Simulation summary

AlLa2Sn in Amm2, No. 38 / DFT-r2SCAN / shear elastic modulus 33.9 GPa / Young modulus 84.5 GPa / Poisson's ratio 0.25 / ρ 5.65 g cm⁻³ / bulk modulus (K) 55.2 GPa / universal anisotropy 0.58
Ge2NbSc2Ta in P-4m2, No. 115 / DFT-r2SCAN / calculated band gap in the presence of spin-orbit coupling 0.00 eV
Ge3SSc5 in P63/mcm, No. 193 / DFT-r2SCAN / plasma energy ħω_p 1.71 eV / Fermi velocity vF (rms) 1.88 ×10⁵ m/s / ρλ 35.0 ×10⁻¹⁶ Ω m² / lowest free-carrier plasma energy 1.69 eV / maximum plasma frequency 1.75 eV / product of resistivity and electron mean free path along the most favourable axis 28.5 ×10⁻¹⁶ Ω m²
ScHfCu2 in P4/mmm / DFT-r2SCAN / nearest-neighbour Hf–Cu distance 2.76 Å / nearest-neighbour Sc–Cu distance 2.85 Å
Co4Ge2V in R-3m, No. 166 / DFT-r2SCAN / fractional change in magnetic moment per fractional change in volume 3.38 / bulk modulus (K) 165 GPa
Fe3Ir2Ni in Cmmm, No. 65 / DFT-HSE06 / calculated band gap 0.00 eV
RbPbTbBr6 in P-31c / r²SCAN+rVV10 shifted to the HSE06 gap / RI at 589 nm (polarization ⊥ c) 1.93 / n (E ∥ c, λ = 589 nm) 1.88
Cl7Cu2K2Rb in I4/mmm, No. 139 / DFT-HSE06 / calculated band gap 0.23 eV
Ag2CaY in P4/mmm, No. 123 / DFT-r2SCAN / atomic volume 24.1 Å³ per atom
InNiO6Sr3 in P21/c, No. 14 / r²SCAN+U / electron effective mass me* along the c direction 2.5 m_0 / me* along b 14 m_0
RaPb5S6 in C2/m / r²SCAN shifted to the HSE06 gap+SOC / RI (long-wavelength limit) 3.46 / ε∞ 12.0 / refractive index at 589 nm 4.24 / zero-frequency electronic birefringence Δn(0) 0.062 / double refraction for 589 nm light 0.210 / threshold energy for direct absorption of 1 per micrometer 1.33 eV
K3Na2O6Tc in C2/m, No. 12 / DFT-r2SCAN / nearest-neighbour Tc–O distance 1.89 Å / nearest-neighbour Na–O distance 2.39 Å / nearest-neighbour K–O distance 2.56 Å
Pt3Rh3Zr2 in Pmmm, No. 47 / DFT-r2SCAN / DOS(EF) 0.73 per eV per atom
CoGeZr in P4/nmm, No. 129 / DFT-r2SCAN / Co quadrupolar coupling magnitude 27.7 MHz / max. NQR freq. (Co) 5.94 MHz / zz component of the Ge electric-field-gradient tensor in its principal axis system 1.83 ×10²¹ V/m² / ηQ(Ge) 0.00 / Ge quadrupolar coupling magnitude 8.67 MHz / max. NQR freq. (Ge) 1.45 MHz
N4SnSr4 in P-1, No. 2 / DFT-r2SCAN / calculated SOC-corrected minimum direct gap 1.19 eV
rock-salt potassium chloride / r²SCAN+rVV10 / 11 component of the elastic stiffness tensor in Voigt notation 52.3 GPa / 12 component of the elastic stiffness tensor in Voigt notation 5.4 GPa / 44 component of the elastic stiffness tensor in Voigt notation 6.2 GPa; vs experiment: C11 39.8 GPa (rock-salt, single crystal, 293 K), C12 6.9 GPa (cubic, single crystal, 298 K, adiabatic), C44 6.2 GPa (rock-salt, single crystal, 293 K)
CaCu6Si2 in P4/mmm, No. 123 / DFT-r2SCAN / shear elastic modulus 54.6 GPa / Young modulus 142 GPa / Poisson's ratio 0.30 / ρ 6.27 g cm⁻³ / bulk modulus (K) 117 GPa / universal anisotropy 1.7
AgBaPuSe3 in Cmcm, No. 63 / r²SCAN+rVV10 / net spin moment 0.83 μB per atom
S2SiY3 in P-3m1, No. 164 / DFT-r2SCAN / interband contribution to ε2 at 3 eV 6.8 / interband contribution to ε2 at 5 eV 5.9
I6Na2PmTl in R3, No. 146 / r²SCAN+rVV10 / atomic volume 40.9 Å³ per atom
C6H4CrErNO6 in P212121, No. 19 / r²SCAN+rVV10 / nearest-neighbour H–C distance 1.08 Å / nearest-neighbour C–O distance 1.25 Å / nearest-neighbour N–C distance 1.34 Å / C–C nearest-neighbor distance 1.38 Å / nearest-neighbour Cr–O distance 1.58 Å / nearest-neighbour Er–O distance 2.24 Å
Mn3Fe in Pmm2 / DFT-r2SCAN / mean Bader charge on manganese atoms 0.08 e / mean Bader charge on iron atoms -0.25 e
SrCu4Bi in F-43m / DFT-r2SCAN / L* 79 / color coordinate a* -5 / CIELAB b* -4 / C*ab 6
MnPd4Au4 in I4/mmm / DFT-r2SCAN / N_3d(EF) of Mn in states/(eV·Mn atom) 0.15 / N_4d(EF) of Pd in states/(eV·Pd atom) 0.30 / N_5d(EF) of Au in states/(eV·Au atom) 0.089